At the MACE-MPA-0 (machine-learned potential) level, neutral S_{Se} in Pb2Sn2S3Se (P4mm, tetragonal) (32-atom cell, from the pure elements) shows an energy of formation of 0.07 eV.
At the HSE06 level, a La2AgCu(100) slab (Pmn2_1, orthorhombic) (7.0 Å film) (remark: doubtful: it includes the strain energy of another functional's geometry) shows a surface formation energy of 0.90 J/m².
According to PET-OMAD-S (machine-learned potential), neutral Sn_{i} in LaSnSe (I4/mmm, tetragonal) (30-atom cell, from the pure elements) has an energy of formation of 0.69 eV.
At the HSE06 level, Hf3Sc3Ru4Ga2 (I4/mmm, tetragonal) shows a bulk modulus B of 150 GPa.
According to vdW-DF3-opt2, Ba2In2Bi2P (C2/m, monoclinic) (remark: doubtful: it includes the strain energy of another functional's geometry) has an E_form of -0.64 eV/atom.
At the PBEsol level, TiRuRhZn (P4mm) shows an E_form of -0.57 eV/atom.
According to SevenNet-0 (machine-learned potential), the (110) surface of Y2ZnAl (Fm-3m) (7.5 Å film) has a surface formation energy of 0.89 J/m².
At the HSE06+D3(BJ) level, a free-standing 2D crystal of InGeTe3 (P-31m, trigonal) (2 layers) shows an ionization potential (IP) of 5.66 eV.
At the r²SCAN level, a neutral Rh-on-Ge antisite in RhPtGe (F-43m) (24-atom cell, from the pure elements) shows an energy of formation of 3.60 eV.
At the LDA+U level, As_{O} (site 1 of 4) in TaVO5 (Pnma, orthorhombic) (1 in 20) shows a calculated occupied-unoccupied gap of 0.000 eV.
According to TM, Br_{F} in potassium fluoride (Pm-3m, cubic) (1 in 16) has an energy of substitution of 3.02 eV.
According to PET-OMat-S (machine-learned potential), Mn8CoNi3Al4 (P-43m, cubic) has a mean atomic volume of 12.0 A^3/atom.